DFT results

monoclinic HfO2, S_O–W_Hf center, charge +1, spin 1/2, on the O site with 4 Hf at a mean 2.20 Å, about C1 symmetry, nucleus: Hf with 7 O at 2.05 to 2.24 Å, 3.42 Å from the atom with the most spin by PBEsol on HSE06 geometries => ∫(ρ↑ − ρ↓) dV over the atom's Voronoi cell 0.008 electrons
4H-SiC, complex of vanadium at the silicon position and a carbon vacancy, 4H polytype, charge +2, spin 1/2, on the hexagonal site of C and the quasi-cubic site of Si, about Cs symmetry, nucleus: Si with 4 C at 1.88 to 1.90 Å, 3.23 Å from the atom with the most spin, mean of 2 alike by HSE06 => ∫(ρ↑ − ρ↓) dV over the atom's Voronoi cell 0.004 electrons, integrated s spin density inside the atomic PAW sphere 0.001 electrons, p contribution to the site's PAW-sphere spin magnetisation 0.002 electrons
hexagonal La2O3, Al_La–V_O center, charge +1, spin 1/2, on the O site with 6 La at a mean 2.73 Å, about Cs symmetry, nucleus: La with 7 O at 2.35 to 2.77 Å, 3.82 Å from the atom with the most spin, mean of 2 alike by DD-PBE0 on HSE06 geometries => ∫(ρ↑ − ρ↓) dV over the atom's Voronoi cell 0.001 electrons
Si, Au_Si–In_Si center, charge -1, spin 1/2, about Cs symmetry, nucleus: Si with 3 Si at 2.32 to 2.36 Å and 1 Au at 2.38 Å, with the most spin, mean of 2 alike by DD-PBE0 on HSE06 geometries => ∫(ρ↑ − ρ↓) dV over the atom's Voronoi cell 0.167 electrons
monoclinic ZrO2 (space group P2_1/c, No. 14), C_O–Si_Zr center, charge -1, spin 1/2, on the O site with 4 Zr at a mean 2.21 Å, about C1 symmetry, nucleus: C with 1 Si at 1.86 Å and 3 Zr at 2.35 to 2.57 Å, part of the defect and with the most spin by r2SCAN on HSE06 geometries (remark: this charge is never the stable one) => ∫(ρ↑ − ρ↓) dV over the atom's Voronoi cell 0.714 electrons
ordered Hf0.5Zr0.5O2 (space group Pc, No. 7), W_Hf–O_i center, polar orthorhombic phase, Hf and Zr in alternate (001) planes, charge -2, spin 1, about C1 symmetry, nucleus: Zr with 8 O at 2.06 to 2.87 Å, 3.51 Å from the atom with the most spin by HSE06 => ∫(ρ↑ − ρ↓) dV over the atom's Voronoi cell 0.004 electrons, integrated s spin density inside the atomic PAW sphere 0.002 electrons, d-projected spin magnetization within the atom's PAW sphere 0.003 electrons
zinc-blende GaAs (space group F-43m), Co on Ga's site, charge -1, spin 3/2, about Td symmetry, nucleus: Ga with 4 As at 2.45 to 2.46 Å, 8.01 Å from the atom with the most spin, mean of 12 alike by DD-PBE0 on HSE06 geometries => ∫(ρ↑ − ρ↓) dV over the atom's Voronoi cell 0.003 electrons
β-Si3N4 (space group P63/m), Hf on Si's site next to Si on N's site, charge 0, spin 1/2, on the N site with 3 Si at a mean 1.74 Å, about C1 symmetry, nucleus: Si with 3 N at 1.74 to 1.76 Å and 1 Si at 2.35 Å, 2.35 Å from the atom with the most spin by HSE06 => ∫(ρ↑ − ρ↓) dV over the atom's Voronoi cell 0.014 electrons, integrated s spin density inside the atomic PAW sphere -0.002 electrons, p contribution to the site's PAW-sphere spin magnetisation -0.003 electrons, d-projected spin magnetization within the atom's PAW sphere 0.004 electrons
α-Al2O3 (space group R-3c), Mg on Al's site next to Y on Al's site, charge 0, spin 1/2, about C1 symmetry, nucleus: Al with 6 O at 1.80 to 1.99 Å, 1.97 Å from the atom with the most spin by DD-PBE0 on HSE06 geometries => ∫(ρ↑ − ρ↓) dV over the atom's Voronoi cell -0.008 electrons
C (space group Fd-3m, No. 227), Mg_C–Si_C center, charge +1, spin 1/2, about Cs symmetry, nucleus: Si with 3 C at 1.82 Å and 1 Mg at 2.23 Å, part of the defect, 2.38 Å from the atom with the most spin by HSE06 (remark: probably depends on the cell's size) => ∫(ρ↑ − ρ↓) dV over the atom's Voronoi cell -0.004 electrons, integrated s spin density inside the atomic PAW sphere -0.005 electrons, p contribution to the site's PAW-sphere spin magnetisation -0.014 electrons, d-projected spin magnetization within the atom's PAW sphere 0.021 electrons